Calculated properties

We ran r²SCAN on orthorhombic IrAsS (space group Pca21) (temperature: 300 K) and found that its lattice thermal conductivity is 35 W/(m K), its isotopically pure lattice thermal conductivity is 35 W/(m K), its lattice thermal conductivity in 100 nm grains is 13 W/(m K), its lattice thermal diffusivity is 16 mm²/s, its isochoric heat capacity is 2.22 MJ/(m³ K) and its heat capacity weighted anharmonic linewidth percent of frequency is 0.21.
When orthorhombic CuMoTeO6 (space group P21212) (temperature: 300 K) is calculated with r2SCAN+rVV10, the lattice thermal conductivity (a) is 3.1 W/(m K) and the lattice thermal conductivity (b) is 3.1 W/(m K).
When AuCrS2 (space group R-3m) (at 300 K) is calculated with r²SCAN, the lattice thermal conductivity (a) is 22 W/(m K), the lattice thermal conductivity (b) is 22 W/(m K) and the lattice thermal conductivity (c) is 32 W/(m K).
We ran r2SCAN+U on rhombohedral AlCr2VO6 (space group R3) (temperature: 600 K) and found that its lattice thermal conductivity is 11 W/(m K), its isotopically pure lattice thermal conductivity is 11 W/(m K), its lattice thermal conductivity in 100 nm grains is 7.8 W/(m K), its lattice thermal diffusivity is 2.8 mm²/s, its isochoric heat capacity is 3.94 MJ/(m³ K) and its heat capacity weighted anharmonic linewidth percent of frequency is 1.8.
When trigonal ZnMnS2 (space group P3m1) (temperature: 300 K) is calculated with r²SCAN, the lattice thermal conductivity (a) is 20 W/(m K), the lattice thermal conductivity (b) is 20 W/(m K) and the lattice thermal conductivity (c) is 19 W/(m K).
When rhombohedral MnSc2SnO6 (space group R3) (temperature: 300 K) is calculated with r2SCAN+U, the lattice thermal conductivity (a) is 9.1 W/(m K), the lattice thermal conductivity (b) is 9.1 W/(m K) and the lattice thermal conductivity (c) is 9.4 W/(m K).
When rhombohedral AuInO2 (space group R-3m) (temperature: 300 K) is calculated with r²SCAN, the lattice thermal conductivity is 26 W/(m K), the isotopically pure lattice thermal conductivity is 26 W/(m K), the lattice thermal conductivity in 100 nm grains is 13 W/(m K), the lattice thermal diffusivity is 11 mm²/s, the isochoric heat capacity is 2.30 MJ/(m³ K) and the heat capacity weighted anharmonic linewidth percent of frequency is 1.1.
When monoclinic InGeF7 (space group P21) (temperature: 600 K) is calculated with r²SCAN, the lattice thermal conductivity is 1.4 W/(m K), the isotopically pure lattice thermal conductivity is 1.4 W/(m K), the lattice thermal conductivity in 100 nm grains is 1.4 W/(m K), the lattice thermal diffusivity is 0.44 mm²/s, the isochoric heat capacity is 3.20 MJ/(m³ K) and the heat capacity weighted anharmonic linewidth percent of frequency is 7.3.